Computed values

HSE06 + transition-state theory with r2SCAN prefactors gives H_i in low-density a-InGaZnO4 (ρ = 5.53 g/cm³) (168-atom sample no. 2) (remark: a learned potential made the glass; the activation energy is too high, to judge by measurements) a log10 of the defect diffusivity in cm²/s, charge +1, 100 °C of -19.5, a log10 of the defect diffusivity in cm²/s, charge +1, 200 °C of -15.6, a log10 of the defect diffusivity in cm²/s, charge +1, 300 °C of -13.1 and a log10 of the defect diffusivity in cm²/s, charge +1, 400 °C of -11.3.
PBEsol ΔSCF on r2SCAN+rVV10 geometries gives an O atom (bonded to P, and to Hf of the surface) of intact adsorbed BuPO3H2 on hydroxylated monoclinic HfO2 (-111) facet with 2.3 terminal OH and 2.3 μ-OH groups per nm² (coverage 0.76 per nm²) (remark: its lab check passed, but had no case like this; at best metastable, as a reacted form is lower) an O 1s binding energy (referenced to the vacuum level of the adsorbate-free surface, calibrated to one measured line) of 536.46 eV and an O 1s relative binding energy (substrate line set to zero) of 1.11 eV.
r2SCAN+rVV10 gives tetragonal (P42/nmc) ZrO2 with Fe on 12.5% of the cation sites and compensating vacancies on 3.12% of the O sites (stress-free, one quasi-random Zr28Fe4O62 cell) (remark: this method missed its lab check; the tetragonal cell is distorted, and is tetragonal only on average) a relative energy with respect to the ferroelectric Pca2_1 phase of -27.9 meV per formula unit.
r²SCAN gives N on O's site in amorphous In-Ga-Zn oxide (In:Ga:Zn = 3:2:1) (at an O site originally bonded to Ga at 1.88 Å, Ga at 1.89 Å, In at 2.25 Å, In at 2.29 Å, Fermi level at the conduction band minimum, against ½N2 and ½O2) (remark: a learned potential made the glass; not checked against measurements, and a related check on crystals missed; one site in one model) an E^f (q = +1) of 5.37 eV and an E^f (q = -1) of 4.14 eV.
transition-state theory on rev-vdW-DF2//r2SCAN+rVV10 predicts that the reaction O-H* + HfCp(NMe2)3 → O-Hf(C5H5)(NMe2)2* + HNMe2 (HfCp(NMe2)3 = (cyclopentadienyl)tris(dimethylamido)hafnium) at a full inhibitor layer of methanesulfonic acid (bound by MeSO3H + OH* → CH3SO3* + H2O; 3.4 per nm²) on amorphous SiO2 with 4.1×10¹⁴ OH/cm² (1.45 nm² cell, gas at 10 Pa) (remark: not checked against measurements; from a constrained structure, not a true saddle; one patch of a glass that a learned potential made; the slab has a lower form; with estimated vibrations) has a log10 of the first-order rate constant for reaction of the adsorbed species, in s⁻¹, at 250 °C of -14.1.
r²SCAN gives a single oxygen vacancy with an added NH unit near the amorphous Al2O3/amorphous InGa3Zn2O8 heterointerface (0.7 Å into the amorphous Al2O3 from interface 1) (remark: one site in one model; a metastable level in HSE06; the glass itself may hold the carrier; includes a wider rearrangement of the stack; the same calculation in HSE06 missed its lab check) a +2/+1 CTL referenced to the VBM of amorphous InGa3Zn2O8 of 1.33 eV.
ωB97M-V//ωB97X-D3(BJ) predicts that the gas-phase dissociation CF3CH2CHF2⁻ (rearranged) → CF3CH2⁻ + CHF2 (parent molecule: 1,1,1,3,3-pentafluoropropane) (remark: not checked against measurements; the ion is at best metastable) has a dissociation energy at 0 K of 2.16 eV.
ωB97M-V//ωB97X-D3(BJ) gives gaseous SO2H2 (name: dihydridodioxosulfur) (remark: the ion is at best metastable) an energy of the relaxed cation relative to the cation at the neutral geometry of -0.37 eV.
LDA + Landauer transport gives Mn at the Σ3(111)[1-10] symmetric tilt CTB of fcc Rh (substituting for Rh, 5.33 solute atoms per nm²) (remark: the same calculation in r2SCAN missed its lab check on pure metals' clean boundaries; what a magnetic solute adds depends strongly on the functional; may not be converged) a solute-induced increase in specific grain boundary resistance of 0.138 fΩ m², a resistance–area product (RA) of 0.215 fΩ m², a mean electron reflectance of 32.2 % and a Landauer conductance divided by cross-sectional area of 1.496 ×10¹⁵ S/m².
r²SCAN gives an In atom (bonded to 6 O; 3.62 Å from the defect) at interstitial H (charge +1; as a hydroxyl; nearest metals In at 2.6 Å, In at 2.8 Å, In at 2.8 Å, In at 3.0 Å and Ga at 3.1 Å) in In-Ga-Zn oxide (amorphous, 2:1:1 metal atomic ratio) (remark: such values missed their lab check, which had only other elements; a learned potential made the glass) a ¹¹⁵In quadrupole coupling C_Q (eQV_zz/h) of 88 MHz and a η (EFG) of 0.56.
ωB97M-V//ωB97X-D3(BJ) predicts that the gas-phase dissociative electron attachment e⁻ + AsOF2 → AsF2 + O⁻ (remark: not checked against measurements) has a thermochemical threshold at 0 K of 1.85 eV.
rev-vdW-DF2 predicts that a 6-atom Mo nanocluster on a single-layer 1T-SnS2 nanosheet (lowest form found, unreacted with the surface) (remark: the same calculation in r2SCAN+rVV10 missed its lab check; rests on an intact structure that is metastable against reacting with the surface; the program warned about an electronic state; a cluster reacted with the surface in this method; the flat form isn't level) has an energy released per atom when isolated adatoms aggregate into the cluster (positive if exothermic) of 0.18 eV, a ΔE per atom relative to bulk metal of 1.69 eV, a mean adsorption energy per atom relative to free atoms (positive = exothermic) of 5.07 eV and a binding energy relative to separate adsorbed clusters of 3 and 3 atoms (positive if bound) of 2.80 eV.
rev-vdW-DF2 predicts that Al substituting for one Ir atom at a depth of 1.8 Å in Ir(100) (remark: this method missed its lab check on pure metals; the real surface reconstructs, unlike this one) has an Al_Ir defect formation energy with chemical potentials from solid Al and solid Ir of -1.48 eV and an energy of segregation from the corresponding site 3.8 Å deep to this site (negative if favorable) of -0.22 eV.
LAK on r2SCAN geometries gives an In atom (bonded to 5 O; to 6 O without the defect; 2.72 Å from the defect) at an O vacancy holding two H (charge +2; as one H on metal and a hydroxyl; the missing O was bonded to 3 In; nearest metals In at 1.8 Å, In at 2.5 Å, In at 2.7 Å, Zn at 3.3 Å and In at 3.5 Å) in In-Ga-Zn oxide (amorphous, 3:1:1 metal atomic ratio) (remark: such values missed their lab check, which had only other elements; a learned potential made the glass) a ¹¹⁵In quadrupole coupling C_Q (eQV_zz/h) of 354 MHz.
PBEsol on HSE06 geometries predicts that interstitial O (charge +1; spin moment 1 μB; 0.8 Å into the 4H-SiC from the interface at the C face (000-1) of 4H-SiC; nearest its centre are O at 0.0 Å, C at 1.4 Å and Si at 1.8 Å) in a stack of nitrided SiO2 on the (0001) and (000-1) faces of 4H-SiC (remark: atoms' shifts narrowly missed their lab check; one small model of the interface; a lower structure may be missing) has a change in initial-state Si 2p binding energy caused by the defect at one atom 2.8 Å from its centre of 0.26 eV, an initial-state ΔBE(C 1s) due to the defect (single atom, lower ΔBE of 2 site types 2.9 Å from defect center) of 0.48 eV, an initial-state C 1s BE shift due to the defect for the atom with the higher of 2 distinct values 2.9 Å from its center of 0.62 eV, a change in initial-state Si 2p binding energy caused by the defect at one atom 3.0 Å from its centre of 0.51 eV, a change in initial-state N 1s binding energy caused by the defect at one atom 3.0 Å from its centre of 0.81 eV and a change in initial-state C 1s binding energy caused by the defect at one atom 3.1 Å from its centre of 0.86 eV.
DD-PBE0 on HSE06 geometries predicts that the vacancy-O pair (V_Ge–O_i) in Ge (at the measured lattice, charge -1, spin 1/2, about Cs symmetry, nucleus: Ge with 4 Ge at 2.45 to 2.49 Å, 4.3 Å from the atom with the most spin) (remark: probably depends on the cell's size; sensitive to the k-mesh; the isotropic part lacks core polarization) has a ⁷³Ge isotropic HF parameter a of -14.4 MHz and a ⁷³Ge axial hyperfine parameter b (defined by A∥ = a + 2b) of -1.60 MHz.
RPBE-D3//r2SCAN+rVV10 gives NH3 on unpassivated In0.5Ga0.5As(110) (coverage 0.69 per nm², intact) (remark: the same calculation in r2SCAN+rVV10 missed its lab check; the alloy is an ordered stand-in) an adsorption energy (negative if bound) of -1.03 eV.
harmonic transition-state theory on r2SCAN+rVV10//rev-vdW-DF2 gives the fragmentation of adsorbed RuH(PF3) into RuH and PF3 adspecies on Al-terminated RuAl(100) (remark: the same calculation in rev-vdW-DF2 missed its lab check on barriers; an adsorbate has partly split) a log10(k_rev/s⁻¹) at 300 °C, per site at unit coverages of 1.9.
RPBE gives Ni on Pt(100) in pseudomorphic registry (remark: the same calculation in r2SCAN+rVV10 missed its lab check on wetting) an energy per atom to add ML 1, referenced to strain-free bulk metal (negative if wetting) of 0.04 eV, a ΔEf (ML 2) per atom vs. unstrained bulk metal of 0.13 eV, a ΔEf (ML 3) per atom vs. unstrained bulk metal of 0.11 eV, a formation energy of the first monolayer per unit area, from the bulk metal and the bare substrate of 0.07 J/m2, a cohesive energy per atom of the first monolayer on the substrate, including film–substrate bonding, vs. free atoms (positive = bound) of 4.10 eV and an energy per atom to bury the first monolayer beneath the top substrate layer of -0.36 eV.
LC-ωPBE-D3(BJ)/SMD//B3LYP-D4 with no outer waters and a literature proton hydration energy gives the aqueous half-reaction [MoCl(OH)3(H2O)2] + e⁻ ⇌ [MoCl(OH)3(H2O)2]⁻ (remark: the same calculation in ωB97M-V/SMD missed its lab check; the method's mean absolute error on like measurements is 0.44 V; a structure keeps a stray imaginary mode) a standard redox potential (vs. SHE) of -0.87 V.
rev-vdW-DF2 gives the reaction CH3NH* → CH3* + NH* on Si-terminated hexagonal MoSi2(10-11) (remark: this method missed its lab check) an intrinsic activation energy of the surface step, from the adsorbed reactant of 2.30 eV.
LC-ωPBE-D3(BJ)/SMD//B3LYP-D4 predicts that the aqueous cleavage of the Ge-Si bond of Ge(SiH3)2F-SiH3 (a cluster model of SiGe) by water (3 further explicit waters, in pure water, associative path) (remark: this method missed its lab check) has a G(reactant complex) − G(separated reactants) at 25 °C of 13.6 kJ mol⁻¹, a ΔG(TS2, Ge–Si cleavage + 2 H transfers) vs. separated reactants at 25 °C of 173.2 kJ mol⁻¹ and a G(product complex) − G(separated reactants) at 25 °C of 6.1 kJ mol⁻¹.
r²SCAN predicts that Zn at the Cu Σ3 (111)[1-10] symmetric tilt GB (fcc) (one solute atom per 0.66 nm²) (remark: this method missed its lab check) has an E_seg at the most favorable segregation site, relative to a substitutional site in bulk Cu (negative if bound) of 0.00 eV.
HSE06 on r2SCAN geometries gives an O atom (bonded to 1 In and 2 Ga; 3.02 Å from the defect) at an O vacancy holding two H (charge 0; as two H on metals; the missing O was bonded to 1 In and 2 Ga; nearest metals Ga at 2.1 Å, Ga at 2.4 Å, In at 2.5 Å, Ga at 2.9 Å and Ga at 3.3 Å) in amorphous In-Ga-Zn oxide (In:Ga:Zn = 1:4:1) (remark: such values missed their lab check; a learned potential made the glass) a ¹⁷O QCC (C_Q) of 6.10 MHz.